formula, functional, remark, result
glassy Ge15Se40Te45, r²SCAN+rVV10, a learned potential made the glass; this method failed its lab check; its conductivities tend to be low, harmonic (Allen-Feldman) thermal conductivity at 600 K 0.128 W/m-K
glassy Ta0.58Y0.31Hf0.11O2.135, r²SCAN+rVV10, a learned potential made the glass; this method failed its lab check; its conductivities tend to be low, harmonic (Allen-Feldman) thermal conductivity at 100 K 0.408 W/m-K; harmonic (Allen-Feldman) thermal conductivity at 150 K 0.553 W/m-K; harmonic (Allen-Feldman) thermal conductivity at 200 K 0.657 W/m-K; harmonic (Allen-Feldman) thermal conductivity at 250 K 0.733 W/m-K; harmonic (Allen-Feldman) thermal conductivity at 400 K 0.857 W/m-K; harmonic (Allen-Feldman) thermal conductivity at 500 K 0.897 W/m-K
glassy Sb48Se17Te35, r²SCAN+rVV10, a learned potential made the glass; this method failed its lab check; its conductivities tend to be low, harmonic (Allen-Feldman) thermal conductivity at 100 K 0.154 W/m-K; harmonic (Allen-Feldman) thermal conductivity at 150 K 0.160 W/m-K; harmonic (Allen-Feldman) thermal conductivity at 200 K 0.163 W/m-K; harmonic (Allen-Feldman) thermal conductivity at 250 K 0.164 W/m-K; harmonic (Allen-Feldman) thermal conductivity at 400 K 0.166 W/m-K; harmonic (Allen-Feldman) thermal conductivity at 500 K 0.166 W/m-K
amorphous Ge8Se60Te32, r²SCAN+rVV10, a learned potential made the glass; this method failed its lab check; its conductivities tend to be low, harmonic (Allen-Feldman) thermal conductivity at 600 K 0.136 W/m-K
glassy Ge35Se15Te50, r²SCAN+rVV10, a learned potential made the glass; this method failed its lab check; its conductivities tend to be low, harmonic (Allen-Feldman) thermal conductivity at 600 K 0.143 W/m-K
glassy Hf0.8Al0.2OxNy (N/(N+O) = 0.5), r²SCAN+rVV10, a learned potential made the glass; this method failed its lab check; its conductivities tend to be low, harmonic (Allen-Feldman) thermal conductivity at 100 K 0.380 W/m-K; harmonic (Allen-Feldman) thermal conductivity at 150 K 0.519 W/m-K; harmonic (Allen-Feldman) thermal conductivity at 200 K 0.633 W/m-K; harmonic (Allen-Feldman) thermal conductivity at 250 K 0.719 W/m-K; harmonic (Allen-Feldman) thermal conductivity at 400 K 0.867 W/m-K; harmonic (Allen-Feldman) thermal conductivity at 500 K 0.915 W/m-K
"glassy C-H (20 at.% H, balance C, 2.796 g/cm3)", r²SCAN+rVV10, a learned potential made the glass; the glass is under strong stress; this method failed its lab check; its conductivities tend to be low, harmonic (Allen-Feldman) thermal conductivity at 600 K 3.05 W/m-K
glassy Sb54Se46, r²SCAN+rVV10, a learned potential made the glass; this method failed its lab check; its conductivities tend to be low, harmonic (Allen-Feldman) thermal conductivity at 100 K 0.174 W/m-K; harmonic (Allen-Feldman) thermal conductivity at 150 K 0.184 W/m-K; harmonic (Allen-Feldman) thermal conductivity at 200 K 0.188 W/m-K; harmonic (Allen-Feldman) thermal conductivity at 250 K 0.190 W/m-K; harmonic (Allen-Feldman) thermal conductivity at 400 K 0.193 W/m-K; harmonic (Allen-Feldman) thermal conductivity at 500 K 0.193 W/m-K